Simulation summary

r2SCAN gives HfTi7O16 (hafnium titanium oxide) [P1] a mean electron mass of 1.55 electron masses. BLYP gives GaSiO3 [P-31m] a volume of 12.2 Å³ per atom. SevenNet-l3i5 (machine-learned potential) gives TaTi2S4Se2 [P3m1] (remark: doubtful: it includes the strain energy of another functional's geometry) an energy of formation of -1.02 eV per atom. HSE06 gives AgCuAl2S4 (silver copper aluminum sulfide) [I-42m] (at 20 GPa) a calculated band gap of 2.86 eV. B3PW91 predicts that Na4GaI5 (sodium gallium iodide) [C2/m] has a calculated smallest direct gap of 4.453 eV. r2SCAN predicts that In3GaAs2Sb2 [Pmm2] (uniaxial strain ε = -1% along [010]) has a longest distance from As to its first shell of neighbours of 2.665 Å and a mean transverse strain of 0.267 %. HSE06 predicts that Bi2SSe2 [C2/m] has a calculated smallest direct gap of 1.133 eV. MACE-MPA-0 (machine-learned potential) predicts that Ni5Sn [C2/m] has a volume of 12.2 Å³ per atom.